Computed values

We ran r2SCAN on HSE06 geometries on substitutional iridium on the titanium site in tetragonal strontium titanium trioxide (charge +1, spin 1, about C1 symmetry, nucleus: Ir with 6 O at 1.88 to 1.98 Å, part of the defect and with the most spin) (remark: transition-metal guests' couplings missed their lab check; some of the distortion may be the host's own; the orbital term is left out, and may be large; the isotropic part lacks core polarization; in a test radical the isotropic part was over 25% off the all-electron value) and found that its axial ¹⁹³Ir hyperfine coupling b (A∥ = a + 2b) is 8.69 MHz. When substitutional iridium on the aluminum site in wurtzite aluminium nitride (charge -2, spin 1, about C3v symmetry, nucleus: Ir with 4 N at 2.03 to 2.25 Å, part of the defect and with the most spin) is calculated with PBEsol on HSE06 geometries (remark: transition-metal guests' couplings missed their lab check; the orbital term is left out, and may be large; the isotropic part lacks core polarization), the axial ¹⁹³Ir hyperfine coupling b (A∥ = a + 2b) is -4.43 MHz. We ran r2SCAN on HSE06 geometries on the iridium interstitial in beta-trisilicon tetranitride (charge +2, spin 1/2, about Ci symmetry, nucleus: Ir with 6 N at 2.26 to 2.54 Å, part of the defect and with the most spin) (remark: transition-metal guests' couplings missed their lab check; the orbital term is left out, and may be large; the isotropic part lacks core polarization; in a test radical the isotropic part was over 25% off the all-electron value) and found that its axial ¹⁹³Ir hyperfine coupling b (A∥ = a + 2b) is 13.6 MHz.